DFT results

Formula, Theory, Remark, lg(k_des/s⁻¹) at T = 200 °C, lg(k_des/s⁻¹) at T = 300 °C, lg(k_des/s⁻¹) at T = 400 °C
SiClI₃(ads) on hex. MoSi₂(101̄1) (Si-term.), detailed balance with unit sticking on optB88-vdW//rev-vdW-DF2, the same calculation in rev-vdW-DF2 missed its lab check on binding energies, 9.1, 10.4, 11.4
CH3 adsorbed on Mo(321), detailed balance with unit sticking on r2SCAN+rVV10//rev-vdW-DF2, the same calculation in rev-vdW-DF2 missed its lab check on binding energies, -13.0, -8.0, -4.4